compound & symmetry & system & method & remark & diffusion activation energy at the equilibrium vacancy concentration under Al-rich conditions [eV] & diffusion activation energy at the equilibrium vacancy concentration under Sc-rich conditions [eV] \\
\hline
cubic Al₃Sc & Pm3̄m & Ir diffusing by the vacancy mechanism, on Al's site, paired with a vacancy of Al, rich limits set by the pure elements or spontaneous vacancies, ignoring other compounds & optB86b-vdW on r2SCAN geometries & the same calculation in r2SCAN missed its lab check; diffusion in real samples may be far faster & 3.35 & 2.71 \\